Calculated properties

Ba8P3NCl4 in No. 166 | r2SCAN+rVV10 | distance to the next valence band 0.00 eV
Bi2ZnZrO6 in No. 146 | r²SCAN | distance to the next valence band 0.05 eV
monoclinic aluminum niobate | r²SCAN | distance to the next valence band 0.01 eV
zirconium pyrophosphate in No. 14 | r²SCAN | distance to the next valence band 0.00 eV
MgCdS2 in I41/amd | r²SCAN | distance to the next valence band 0.00 eV
PbBi4Te7 in No. 164 | r2SCAN+rVV10 | distance to the next valence band 0.03 eV
NH4H2PO2 in Cmme | r2SCAN+rVV10 | distance to the next valence band 0.22 eV
ordered Sn0.25Ge0.5Si0.25 in No. 122 | r²SCAN | distance to the next valence band 0.00 eV
ScSb3S6 in P21/m | r2SCAN+rVV10 | distance to the next valence band 0.37 eV
RbAl3P6O20 in No. 20 | r²SCAN | distance to the next valence band 0.00 eV
ZnAlON in Pca21 | r²SCAN | distance to the next valence band 0.00 eV
Ag3PdBr7 in Cm | r2SCAN+rVV10 | distance to the next valence band 0.03 eV
cesium hexafluoroscandate in No. 14 | r²SCAN | distance to the next valence band 0.00 eV
K2Na3TlO4 in No. 58 | r²SCAN | distance to the next valence band 0.00 eV
Na5CuO2(CO3) in Pmm2 | r²SCAN | distance to the next valence band 0.03 eV
CsSiB3O7 in No. 33 | r²SCAN | distance to the next valence band 0.00 eV
TeO2 in Ima2 | r²SCAN | distance to the next valence band 0.08 eV
TlSrScCl6 in No. 163 | r2SCAN+rVV10 | distance to the next valence band 0.38 eV
ordered PbBr0.5Cl1.5 in No. 156 | r2SCAN+rVV10 | distance to the next valence band 0.00 eV
LiAgPa2O6 in No. 146 | r²SCAN | distance to the next valence band 0.19 eV
BaCaGe in No. 129 | r²SCAN | distance to the next valence band 0.00 eV
NaZnCl3 in C2/c | r2SCAN+rVV10 | distance to the next valence band 0.00 eV
C10H10ClN3O2S in No. 2 | r2SCAN+rVV10 | distance to the next valence band 0.02 eV
Bi2Pd2O7 in No. 227 | r²SCAN | distance to the next valence band 0.00 eV
SrSn2Te3 in P-3m1 | r2SCAN+rVV10 | distance to the next valence band 1.15 eV
BaLaAsO in No. 26 | r2SCAN+rVV10 | distance to the next valence band 0.29 eV
MgZrIrAl in No. 216 | r²SCAN | distance to the next valence band 0.00 eV
NaCuScCl5 in No. 15 | r²SCAN | distance to the next valence band 0.00 eV
Fr2CdFe(CN)6 in No. 225 | r²SCAN | distance to the next valence band 0.00 eV
LiGa(SeO3)2 in No. 122 | r²SCAN | distance to the next valence band 0.00 eV
Rb2NaCdCl5 in No. 36 | r2SCAN+rVV10 | distance to the next valence band 0.00 eV
CdBeSe2 in Pna21 | r²SCAN | distance to the next valence band 0.00 eV